Simulation summary

| Formula | Symmetry | Case | Method | Remark | Result |
|---|---|---|---|---|---|
| luzonite Ga3AlAs4 | P-43m, cubic | Zn_i, an ordered alloy | r2SCAN with HSE06 band edges | a lower state may be missing; the guest may have taken a host atom's site | transition level above valence band (+2/0) 0.77 eV; transition level below conduction band (+2/0) 0.90 eV |
| 2H-AlN | - | Y_Al, net spin 1 μB at charge +1 and 0 μB at charge 0 | DD-r2SCAN | such values missed their lab check | vertical emission energy if radiative (electron capture at charge +1) 5.16 eV; vertical photoionization energy (hole release from charge +1) 1.49 eV |
| MgO(100) surface, no adsorbates or surface termination groups | - | reaction Si2Cl6 → SiCl3* + SiCl3* (dissociative adsorption; SiCl3 = trichlorosilyl), 1.41 nm² cell | transition-state theory on r2SCAN+rVV10 | this method missed its lab check on barriers | log10 of the rate of crossing the barrier in s⁻¹ (from the gas at 1 Torr, per free site, 400 °C) -1.8; log10 of the rate constant of crossing the barrier in s⁻¹ (from the start of the path, 100 °C) 2.9; log10 of the rate constant of crossing the barrier in s⁻¹ (from the start of the path, 200 °C) 4.8; log10 of the rate constant of crossing the barrier in s⁻¹ (from the start of the path, 300 °C) 6.1; log10 of the rate constant of crossing the barrier in s⁻¹ (from the start of the path, 400 °C) 7.0 |
| In4 cluster on Pt(111) | - | unreacted with the surface | PBEsol | the same calculation in r2SCAN+rVV10 missed its lab check | energy of the heaped or upright form less the flat-lying form 1.24 eV |